Computed values

According to LAK on r²SCAN+rVV10 geometries, 2H-WS2 (P63/mmc) with F on 6.25% of the S sites (2.3×10²¹ cm⁻³) (bulk layered crystal, periodic array of neutral dopants, at the undoped r2SCAN+rVV10 lattice, site symmetry m, no spin-orbit coupling) (remark: not checked against measurements; another form is close in energy, and other methods may prefer it; other states lie between the host-like edges) has a calculated Δ(EC − EV) on doping for the host-like band edges of 0.029 eV.
At the LAK on r²SCAN+rVV10 geometries level, 2H-phase MoS2 (P63/mmc) with 2.08% Sb-for-S substitution (dopant concentration 7.7×10²⁰ cm⁻³) (ordered uncharged dopants in a bulk layered crystal, r2SCAN+rVV10-optimized lattice of the undoped material, spin-orbit effects ignored) (remark: the same calculation in HSE06 missed its lab check) shows a calculated Δ(EC − EV) on doping for the host-like band edges of -0.085 eV.
At the TASK on r²SCAN geometries level, Sc-substituted InAs (F-43m, 1.56% Sc occupancy on the In site, 2.8×10²⁰ cm⁻³) (periodically repeated neutral impurity, at the pure host's r2SCAN+rVV10 lattice constants, SOC not included) (remark: the same calculation in HSE06 missed its lab check) shows a calculated Δ(EC − EV) on doping for the host-like band edges of 0.085 eV.
At the TASK on r²SCAN geometries level, GaAs (F-43m) with P on 6.25% of the As sites (1.4×10²¹ cm⁻³) (periodic array of neutral dopants, at the undoped r2SCAN lattice, no spin-orbit coupling) (remark: the same calculation in HSE06 missed its lab check) shows a calculated Δ(EC − EV) on doping for the host-like band edges of 0.036 eV.
At the r²SCAN level, cubic SrTiO3 (Pm-3m) with Ta/(Ta+Ti) = 12.5% (2.1×10²¹ cm⁻³) (periodic dopants in charge state q = 0, undoped lattice parameters from r2SCAN, w/o SOC) (remark: the same calculation in HSE06 missed its lab check; forms that distort the whole host were lower) shows a calculated Δ(EC − EV) on doping for the host-like band edges of 0.249 eV.
At the TASK on r²SCAN geometries level, InSb (F-43m) with N on 3.12% of the Sb sites (4.5×10²⁰ cm⁻³) (periodic array of neutral dopants, at the undoped r2SCAN+rVV10 lattice, no spin-orbit coupling) (remark: the same calculation in HSE06 missed its lab check; the doped cell's gap is inverted; the doped cell is a semimetal) shows a calculated Δ(EC − EV) on doping for the host-like band edges of -0.540 eV.
According to LAK on r²SCAN geometries, H-substituted anatase TiO2 (I41/amd) ([H] = 1.8×10²¹ cm⁻³, 3.12% of O sites) (periodic dopants in charge state q = 0, undoped lattice parameters from r2SCAN, w/o SOC) (remark: the same calculation in HSE06 missed its lab check) has a calculated Δ(EC − EV) on doping for the host-like band edges of 0.163 eV.
At the r²SCAN level, heavily beryllium-doped GaP (F-43m, 1.5×10²¹ dopant atoms/cm³ on 6.25% of the gallium sites) (periodic dopants in charge state q = 0, undoped lattice parameters from r2SCAN, w/o SOC) (remark: the same calculation in HSE06 missed its lab check) shows a calculated Δ(EC − EV) on doping for the host-like band edges of 0.010 eV.
At the r²SCAN level, rutile-phase GeO2 (space group P42/mnm) with 3.12% of the O atoms replaced by F (2.2×10²¹ cm⁻³) (periodic dopants in charge state q = 0, undoped lattice parameters from r2SCAN, w/o SOC) (remark: the same calculation in HSE06 missed its lab check) shows a calculated Δ(EC − EV) on doping for the host-like band edges of -0.087 eV.
At the HSE06 on r²SCAN geometries level, GaP (F-43m) with Zn on 3.12% of the Ga sites (7.7×10²⁰ cm⁻³) (periodic array of neutral dopants, at the undoped r2SCAN lattice, no spin-orbit coupling) (remark: this method missed its lab check) shows a calculated Δ(EC − EV) on doping for the host-like band edges of -0.048 eV.
According to r²SCAN, GaP (F-43m) with Te on 1.56% of the P sites (3.9×10²⁰ cm⁻³) (periodic array of neutral dopants, at the undoped r2SCAN lattice, no spin-orbit coupling) (remark: the same calculation in HSE06 missed its lab check) has a calculated Δ(EC − EV) on doping for the host-like band edges of -0.022 eV.
According to HSE06 on r²SCAN geometries, heavily tin-doped AlP (F-43m, 1.5×10²¹ dopant atoms/cm³ on 6.25% of the aluminum sites) (periodic dopants in charge state q = 0, undoped lattice parameters from r2SCAN, w/o SOC) (remark: this method missed its lab check) has a calculated Δ(EC − EV) on doping for the host-like band edges of -0.070 eV.
According to TASK on r²SCAN geometries, InP (F-43m) with Ga on 1.56% of the In sites (3.1×10²⁰ cm⁻³) (periodic array of neutral dopants, at the undoped r2SCAN+rVV10 lattice, no spin-orbit coupling) (remark: the same calculation in HSE06 missed its lab check) has a calculated Δ(EC − EV) on doping for the host-like band edges of -0.017 eV.
At the r²SCAN level, heavily silicon-doped BP (F-43m, 2.7×10²¹ dopant atoms/cm³ on 6.25% of the boron sites) (periodic dopants in charge state q = 0, undoped lattice parameters from r2SCAN, w/o SOC) (remark: the same calculation in HSE06 missed its lab check) shows a calculated Δ(EC − EV) on doping for the host-like band edges of -0.119 eV.
According to r²SCAN, diamond (Fd-3m) with 3.12% of the C atoms replaced by Ge (5.5×10²¹ cm⁻³) (periodic dopants in charge state q = 0, undoped lattice parameters from r2SCAN, w/o SOC) (remark: the same calculation in HSE06 missed its lab check) has a calculated Δ(EC − EV) on doping for the host-like band edges of -0.343 eV.
At the LAK on r²SCAN geometries level, Si3Ge (P-4m2) with Sb on 1.04% of the Si sites (3.8×10²⁰ cm⁻³) (ordered alloy, periodic array of neutral dopants, site beside 2 Si and 2 Ge, at the undoped r2SCAN lattice, site symmetry mm2, no spin-orbit coupling) (remark: the same calculation in HSE06 missed its lab check; another form is close in energy, and other methods may prefer it) shows a calculated Δ(EC − EV) on doping for the host-like band edges of -0.018 eV.